First-principles data

1. Ir2NaO9Rb3 (P6_3/mmc): r2SCAN formation energy per atom -1.2 eV per atom
2. DyInRh (P-62m): r2SCAN average interband ε₂ between 800 and 2500 nm 46
3. Am3I8Pb (P3m1): r2SCAN+rVV10 shifted to the HSE06 gap static refractive index n(0) 2.28, high-frequency dielectric constant 5.18, n(589 nm) 2.31, long-wavelength refractive-index anisotropy 0.196, birefringence value (Δn) at λ = 589 nm 0.041, lowest photon energy with direct absorption coefficient α_dir ≥ 1 μm⁻¹ 1.74 eV
4. TlCaCrCl6 (P-31c): HSE06 highest Cr on-site moment magnitude within atom-centered spheres 2.78 μB
5. RbCuScSe3 (P21/m): r2SCAN+rVV10 unscreened plasma energy of the conduction electrons 1.95 eV, unscreened plasma energy (minimum over polarisation directions) 0.20 eV, first (lowest) plasmon energy 14.15 eV, absorptance averaged over the solar spectrum in the opaque limit 74 %, T_lum (film thickness 10 nm) 78 %, width of the photon-energy range with hyperbolic dispersion 0.82 eV
6. La3Rh2PdSn3 (P-62m): r2SCAN average Bader volume of La 21.8 Å³, average Bader volume of Rh 24.5 Å³, average Bader volume of Pd 21.4 Å³, average Bader volume of Sn 24.6 Å³
7. FeS6Ta2 (C2/m): r2SCAN+rVV10 volume dependence of the magnetic moment, ∂ln m/∂ln V 0.16, hydrostatic bulk modulus 33.3 GPa
8. GaInLi2Mg2Rh2 (P-4m2): r2SCAN mean atoms-in-molecules (AIM) charge on Li 0.84 e, mean atoms-in-molecules (AIM) charge on Mg 1.52 e, mean atoms-in-molecules (AIM) charge on Rh -2.01 e, mean atoms-in-molecules (AIM) charge on In -0.39 e, mean atoms-in-molecules (AIM) charge on Ga -0.31 e